Compound  Symmetry  System  Method  Remark  Result
K4H3F  I4/mmm  -  DFT (r2SCAN)  -  volume per atom 21 Å^3/atom
CoPt3  Pm-3m  zinc replacing cobalt (Zn_Co), 1 in 8  DFT (r2SCAN)  -  density of states within about 0.4 eV of the Fermi energy 0.795 states/eV per atom; spin polarization ratio near the Fermi energy -16.59 %; maximum atom-resolved spin moment 2.276 μ_B
La2Cu5PdAl  Cm  -  DFT (r2SCAN)  doubtful: the cell and its end members may not have kept one structure  enthalpy of mixing ΔH_mix from the P-3m1 end members La2Pd6Al and La2Cu6Al 10.00 meV atom⁻¹
GaAl2As3  Cmc21  neutral arsenic vacancy (V_As) (next to 3 Al and 1 Ga), 72-atom cell  hybrid DFT (HSE06)  -  calculated widest gap in the density of states around E_F 1.023 eV; calculated ε(lowest unoccupied) − ε(highest occupied) 0.000 eV
Fe5Co2Ni  Pm  neutral iron vacancy (V_Fe) (next to 6 Fe and 2 Ni), 32-atom cell, from the pure elements  DFT (r2SCAN)  -  ΔE_f 1.8 eV
Pt2NiGe4  R-3m  -  MACE-MPA-0 (machine-learned potential)  -  enthalpy of formation -0.3 eV atom⁻¹
BaTiBi3  P63/mmc  Ca substituting for Ba, 1 in 6  DFT-PBEsol  -  density of states within about 0.4 eV of the Fermi energy 0.659 states/eV per atom
Au2In2SnSb  P-4m2  bismuth replacing antimony (Bi_Sb), 1 in 4  PET-OMAD-S (machine-learned potential)  -  substitution energy E_sub 0.0 eV
wurtzite-stannite Cu2ZnSnS4  -  iodine replacing sulfur (I_S) (site 3 of 3), 1 in 16  DFT (r2SCAN)  -  maximum atom-resolved spin moment 0.135 μ_B
LiAuP2 (010) surface  C2/m  8.0 Å film  HSEsol  -  calculated band gap 0.0 eV
Ca2PtGe3  P6/mmm  lanthanum replacing calcium (La_Ca) (next to 8 Ge and 4 Pt), 1 in 8  DFT (r2SCAN)  -  substitution energy E_sub -0.6 eV
Sn2Ge2S3Se5  Pm  sheet, 1 layer  PBEsol+D3(BJ)  doubtful  ionization potential 6.1 eV
Zr3Hf2TiGe2P  Amm2  -  DFT (r2SCAN)  -  density of states within about 0.4 eV of the Fermi energy 0.379 states/eV per atom; enthalpy of mixing ΔH_mix from the P-62m end members Zr3Ti3Ge2P and Zr3Hf3Ge2P 6.762 meV atom⁻¹
TiMn2Ga3  Cmmm  -  MACE-MPA-0 (machine-learned potential)  -  enthalpy of formation -0.3 eV atom⁻¹
Hf2Ni2Ga  -  (101)-oriented film, about 12 Å thick (on the ordered crystal's own axes), with Fe for the outermost Ni  HSEsol  -  density of states within about 0.2 eV of the Fermi energy 0.470 states/eV per atom; spin polarization ratio near the Fermi energy 1.12 %; maximum atom-resolved spin moment 2.810 μ_B
IrB3  P63/mmc  (11-20) surface, 5.8 Å film  TM  -  E_vac − E_F 5.5 eV
Zr8C3N2  C2/m  -  HSE12s  -  density of states within about 0.4 eV of the Fermi energy 0.329 states/eV per atom
Ti2WAl  Fm-3m  neutral antisite tungsten on the aluminum sublattice (W_Al), 32-atom cell  TM  doubtful: the average over energy may be far from the value at the Fermi level itself, and can even change the other way  density of states within about 0.4 eV of the Fermi energy 0.832 states/eV per atom
YZn4Ga2 (110) surface  Cmmm  7.7 Å film  DFT (r2SCAN)  -  mean NN distance 2.576 angstrom; film thickness (nucleus to nucleus) 7.064 angstrom; smallest interatomic separation 2.435 angstrom
NaYIn2I6  R3  neutral iodine vacancy (V_I) (site 1 of 2), 30-atom cell  DFT (r2SCAN)  -  calculated widest gap in the density of states around E_F 1.393 eV; calculated ε(lowest unoccupied) − ε(highest occupied) 0.683 eV
Li2TeF6 (10-10) surface  P-31m  13.1 Å film  DFT (r2SCAN)  -  ionization potential 6.2 eV
Mg3PtAl3Ge2  P-62m  (10-10) surface, 17.5 Å film  v2-sregTM  -  E_vac − E_F 4.0 eV
LaIr  P63/mmc  -  DFT-PBEsol  -  volume per atom 24 Å^3/atom
Pd2Al  -  (001) film, about 15 Å thick, with Ag for the outermost Pd  PBEsol+DMFT  -  largest persistent d-electron local moment in the paramagnet 0.007 μ_B; maximum short-time (τ = 0) d-shell moment 0.658 μ_B; quasiparticle mass enhancement 1/Z 1.011